First-principles data

We ran r2SCAN+rVV10 on a shorted capacitor of polar (Pca21) Hf0.5Zr0.5O2 (001) between Ti-ended TiB2(0001) electrodes (8 cation planes thick, ordered alloy, AlB2-type TiB2 strained to fit the film, abrupt single-domain model, polarization counted from cubic fluorite) (remark: this method missed its lab check; a band edge is near the Fermi level in r2SCAN+rVV10, so carriers may spill into the film; includes any change in the interface's bonding) and found that its effective screening length λ is 0.067 Å.
When the ligand transfer F* + Si(CH3)3(NMe2) → NMe2* + SiF(CH3)3, which hands NMe2 to the added Al atom (originally bonded to 5 F) on α-AlF3(01-12) with an added AlF3 monomer (surface unit cell of 1.92 nm²) is calculated with r2SCAN+rVV10 (remark: not checked against measurements), the E_ads before reaction (negative = bound) is -1.47 eV, the final-state energy before desorption, relative to the separated reactants is -0.78 eV and the reaction energy with the surface in its lowest-energy configuration found, separated reactants to separated products is -0.75 eV.
When the reaction ZrCp(NMe2)3 → Zr(C5H5)(NMe2)2* + NMe2* (dissociative adsorption) on bare wurtzite ZnO(10-10) (1.34 nm² cell) is calculated with rev-vdW-DF2//r2SCAN+rVV10 (remark: r2SCAN+rVV10 missed its lab check on barriers; a higher saddle may lie on the way; a lower path may exist; crowded by its periodic images; the saddle covers only a later part of the step), the activation barrier from the adsorbed state is 0.78 eV and the TS energy vs. separated reactants is -1.81 eV.
We ran LDA on r2SCAN+rVV10 geometries on a tetragonal P4mm PbTiO3(001) slab between two Co-terminated CoAl(001) contacts held at the same potential (16 cation planes thick, TiO2 bottom and PbO top terminations, CoAl electrodes in the CsCl structure coherently strained to the film, atomically sharp monodomain model, upward polarization (toward the top interface)) (remark: the same calculation in HSE06 missed its lab check; carriers spilled into the film in r2SCAN+rVV10, so barriers and fields reflect a pinned band edge, not the interface) and found that its conduction-band offset from the electrode Fermi level (P away from the interface) is 0.63 eV, its electron Schottky barrier height with polarization pointing toward the interface is -0.21 eV, its hole barrier Φh at the interface with negative bound polarization charge is 0.96 eV and its depth of the valence-band maximum below the electrode Fermi level (P toward the interface) is 1.80 eV.
We ran PBEsol on t-phase ZrO2 (P42/nmc) with 6.25% Nd (cation-site basis) and 1.56% compensating O vacancies (O-site basis) (coherent with the (111) plane of the polar phase at -2% biaxial strain, in its own most stable orientation, one SQS supercell (Zr30Nd2O63)) (remark: not checked against measurements) and found that its pseudocubic lattice parameter, shortest axis is 5.079 Å, its intermediate pseudo-cubic cell parameter is 5.109 Å and its pseudocubic long-axis length is 5.163 Å.
When interstitial Rh in wurtzite GaN in P63mc (charge -1, atom: N with 3 Ga at 1.85 to 1.95 Å and 1 Rh at 2.08 Å, 2.1 Å from the defect) is calculated with r2SCAN, the ground-state Bader charge of N is -1.51 e and the Bader charge difference Δq of N (defective minus pristine crystal) is 0.10 e.
We ran HSE06 on r2SCAN geometries on an O atom (bonded to 3 Ga at 1.84 to 2.00 Å) (the 3rd highest in coupling of 3 such) in amorphous Ga2O3 (defect-free, quenched sample 6) (remark: such values missed their lab check; a learned potential made the glass) and found that its oxygen-17 quadrupolar coupling C_Q is 5.25 MHz.
When the aqueous conversion of [WO2(C2H3O2)2(OH)(H2O)]⁻ (distorted octahedral, singlet, ligand bound by 2 carboxyl O) to [WO2(C2H3O2)2(OH)]⁻ (octahedral, singlet, ligand bound by 3 carboxyl O) (balanced by liquid water; ligand, in any protonation state: acetate) is calculated with ωB97M-V/SMD//B3LYP-D4 with no outer waters (remark: not checked against measurements), the ΔG°(25 °C) is -13.3 kJ mol⁻¹.
When a La(Hf)-V(O) pair in HfZrO4 in No. 7 (polar orthorhombic phase, Hf and Zr in alternate (001) planes, charge -1, on the O site with 2 Hf at 2.04 to 2.13 Å and 1 Zr at 2.17 Å, atom: Hf with 6 O at 2.03 to 2.24 Å, 2.2 Å from the defect) is calculated with HSE06 ΔSCF on r2SCAN geometries (remark: such values missed their lab check, which had only other elements; the frozen core may make Hf's shifts 10 to 20% too large), the ΔBE(Hf 4f) vs. defect-free bulk is -0.88 eV.
We ran DD-PBE0 on HSE06 geometries on an Os(Ga) center in GaP (charge 0, spin 1/2, about C3v symmetry, nucleus: Ga with 4 P at 2.36 Å, 7.78 Å from the atom with the most spin, mean of 3 alike) (remark: the isotropic part lacks core polarization) and found that its isotropic hf interaction constant a of ⁶⁹Ga is 23.8 MHz and its ⁶⁹Ga anisotropic hyperfine parameter b (A∥ = a + 2b) is 0.99 MHz.
When Mg in place of one Si atom 2.8 Å below the Si/Ti-terminated C54-TiSi2(131) surface (axes a < b < c) is calculated with BEEF-vdW on rescaled rev-vdW-DF2 geometries (remark: the same calculation in rev-vdW-DF2 missed its lab check on pure metals), the E_sub (Mg replacing Si, solid Mg and Si as references) is 1.57 eV and the energy of the impurity at this site relative to the same kind of site 4.6 Å deep (negative means more stable here) is -0.03 eV.
When interstitial Ti in MgZnSe2 in P-4m2 (an ordered alloy) is calculated with r2SCAN+rVV10 (remark: the spin is unsure; a lower state may be missing), the local magnetic moment on the Ti atom in charge state +1, within its PAW sphere is 1.98 Bohr magnetons.
When a Ga(Al)-Si(Al) pair in theta-Al2O3 (charge 0, spin 1/2, on the Al site with 4 O at a mean 1.77 Å and the Al site with 4 O at a mean 1.77 Å, about C1 symmetry, nucleus: O with 1 Ga at 1.90 Å and 3 Al at 1.91 to 1.94 Å, 3.37 Å from the atom with the most spin) is calculated with r2SCAN on HSE06 geometries (remark: this charge is never the stable one; in a test radical the isotropic part was over 25% off the all-electron value), the isotropic ¹⁷O HFCC is -83.5 MHz and the A_dip(¹⁷O) (A∥ = A_iso + 2A_dip) is -8.57 MHz.
We ran BEEF-vdW on rescaled rev-vdW-DF2 geometries on Nb substituting for one Co atom in the top layer of Co/Si-terminated CoSi2(110) (remark: the same calculation in rev-vdW-DF2 missed its lab check on pure metals; reference state: metastable, as the impurity lies lower away from the site) and found that its energy of the impurity at this site relative to the same kind of site 3.8 Å deep (negative means more stable here) is -1.02 eV.
When gaseous GeH3(OSiMe3) (name: (trimethylsiloxy)germane) is calculated with binary-encounter-Bethe (BEB) theory on Hartree-Fock orbitals with an ωB97M-V threshold (remark: this method missed its lab check), the maximum total electron-impact ionization cross section is 17.1 Å².
When Br/Pd(111) with 3.8 Br atoms nm⁻² adsorbed on the originally clean surface (surface unit cell of 0.79 nm²) is calculated with r2SCAN+rVV10 (remark: its electronic state is in doubt; r2SCAN+rVV10's magnetism here may be an artefact; this method missed its lab check on level shifts), the work function is 5.29 eV and the Φ(modified) − Φ(unmodified) is 0.04 eV.